Calculated properties

Within perturbation theory (r2SCAN), SnIn2MgO6 (space group R3) (temperature: 300, bands: hse06, carriers: electrons, doping: 19) is found to have an ε∞ used in AMSET of 4.0.
Al2PbTe4 (space group Pccn) (temperature: 600, bands: hse06, carriers: holes, doping: 19) was studied in perturbation theory (r2SCAN), where its ε∞ used in AMSET equals 8.5.
Sn2Ag3Si3P6 (space group I-43m) (temperature: 900, bands: hse06, carriers: holes, doping: 19) was studied in perturbation theory (r2SCAN), where its ε∞ used in AMSET equals 20.5.
Within perturbation theory (r2SCAN), AlCa3Sb3 (space group Pnma) is found to have an ε∞ used in AMSET of 10.3.
hexagonal antiperovskite BiBa3N (temperature: 900, bands: hse06, carriers: holes, doping: 19) was studied in perturbation theory (r2SCAN), where its ε∞ used in AMSET equals 9.6.
CoTiLiSi (space group F-43m) (temperature: 900, bands: hse06, carriers: holes, doping: 19) was studied in perturbation theory (r2SCAN), where its ε∞ used in AMSET equals 19.3.
Within perturbation theory (r2SCAN), HfBa2Te4 (space group Pbam) (temperature: 900, bands: hse06, carriers: electrons, doping: 19) is found to have an ε∞ used in AMSET of 7.8.
Cu3TaTe4 (space group P-43m) (temperature: 300, bands: hse06, carriers: electrons, doping: 19) was studied in perturbation theory (r2SCAN), where its ε∞ used in AMSET equals 8.9.
Cd2MgSb6 (space group F222) (temperature: 600, bands: hse06, carriers: electrons, doping: 19) was studied in perturbation theory (r2SCAN), where its ε∞ used in AMSET equals 16.1.
MgSb2Te2Se2 (space group R-3m) (temperature: 600, bands: hse06, carriers: electrons, doping: 19) was studied in perturbation theory (r2SCAN), where its ε∞ used in AMSET equals 15.7.
Within perturbation theory (r2SCAN), Te8S (space group C2) (temperature: 900, bands: hse06, carriers: electrons, doping: 19) is found to have an ε∞ used in AMSET of 25.8.
Within perturbation theory (r2SCAN), Ga2MgGeSb4 (space group I-42m) (temperature: 600, bands: hse06, carriers: electrons, doping: 19) is found to have an ε∞ used in AMSET of 14.7.
monoclinic BaBiO3 (space group C2/m) (temperature: 900, bands: hse06, carriers: holes, doping: 19) was studied in perturbation theory (r2SCAN), where its ε∞ used in AMSET equals 8.4.
LiBiSe2 (space group R-3m) (temperature: 300, bands: hse06, carriers: holes, doping: 19) was studied in perturbation theory (r2SCAN), where its ε∞ used in AMSET equals 10.6.
In2AsP (space group P-4m2) was studied in perturbation theory (r2SCAN), where its ε∞ used in AMSET equals 11.0.
Within perturbation theory (r2SCAN), stannite Cu2HgSiTe4 (space group I-42m) (temperature: 600, bands: hse06, carriers: electrons, doping: 19) is found to have an ε∞ used in AMSET of 13.6.
BiLiCs2 (space group P63/mmc) (temperature: 600, bands: hse06, carriers: holes, doping: 19) was studied in perturbation theory (r2SCAN), where its ε∞ used in AMSET equals 6.9.
ScY5N6 (space group C2/m) was studied in perturbation theory (r2SCAN), where its ε∞ used in AMSET equals 9.7.
Within perturbation theory (r2SCAN), TlSe-type thallium indium sulfide (temperature: 600, bands: hse06, carriers: holes, doping: 19) is found to have an ε∞ used in AMSET of 7.1.
Within perturbation theory (r2SCAN), As2Te2Se (space group P21/c) (temperature: 600, bands: hse06, carriers: electrons, doping: 19) is found to have an ε∞ used in AMSET of 12.8.
PtSr2As2 (space group Cmc21) (temperature: 600, bands: hse06, carriers: holes, doping: 19) was studied in perturbation theory (r2SCAN), where its ε∞ used in AMSET equals 12.0.
α-zirconium nitride iodide (space group Pmmn) (temperature: 300, bands: hse06, carriers: electrons, doping: 18) was studied in perturbation theory (r2SCAN), where its ε∞ used in AMSET equals 6.0.
PbCuScTe3 (space group Cmcm) (temperature: 600, bands: hse06, carriers: electrons, doping: 19) was studied in perturbation theory (r2SCAN), where its ε∞ used in AMSET equals 16.0.
Within perturbation theory (r2SCAN), In2AgNaSe4 (space group R-3m) (temperature: 600, bands: hse06, carriers: holes, doping: 19) is found to have an ε∞ used in AMSET of 8.8.
Within perturbation theory (r2SCAN), Ge4Te3S (space group R-3m) (temperature: 600, bands: hse06, carriers: holes, doping: 19) is found to have an ε∞ used in AMSET of 21.6.
Within perturbation theory (r2SCAN), AuZn2InSb8 (space group P21) (temperature: 600, bands: hse06, carriers: holes, doping: 19) is found to have an ε∞ used in AMSET of 16.2.
PtSr4As2 (space group I-42d) (temperature: 600, bands: hse06, carriers: electrons, doping: 19) was studied in perturbation theory (r2SCAN), where its ε∞ used in AMSET equals 10.0.
Within perturbation theory (r2SCAN), Ag6Ge4Si6P12S (space group I-43m) (temperature: 900, bands: hse06, carriers: holes, doping: 19) is found to have an ε∞ used in AMSET of 13.5.
Within perturbation theory (r2SCAN), Co4Ge3Sb6Te3 (space group R-3) (temperature: 300, bands: hse06, carriers: electrons, doping: 19) is found to have an ε∞ used in AMSET of 24.8.
AlGa12InN14 (space group R3) was studied in perturbation theory (r2SCAN), where its ε∞ used in AMSET equals 5.5.
Within perturbation theory (r2SCAN), Mg2ZnSbAs (space group P3m1) (temperature: 300, bands: hse06, carriers: electrons, doping: 19) is found to have an ε∞ used in AMSET of 12.6.
CuCsO (space group Cmcm) (temperature: 300, bands: hse06, carriers: holes, doping: 19) was studied in perturbation theory (r2SCAN+U), where its ε∞ used in AMSET equals 3.5.